DFT results

When alpha-strontium hafnium selenide is calculated with r2SCAN+rVV10, the atomic volume is 25.4 A^3/atom.
When LaNiAsH in P3m1 is calculated with DFT (r2SCAN), the minimum over directions of the r2SCAN phonon-limited resistivity ρ at 300 K is 20.21 uOhm cm, the r2SCAN electrical resistivity anisotropy ratio (max/min) is 1.55, the r2SCAN electron-phonon resistivity at 77 K in the Ziman approximation is 4.53 uOhm cm, the phonon-limited (1/ρ)(dρ/dT) at T = 300 K is 0.38 % per K, the r2SCAN Drude scattering time τ at 300 K is 12.7 fs and the r2SCAN plasma frequency is 3.82 eV.
We ran DFT (r2SCAN) on AlH3 in Pm-3m and found that its static εr is 9.7.
When ThRhH6 in R-3m is calculated with DFT (r2SCAN), the formation energy is -0.42 eV/atom.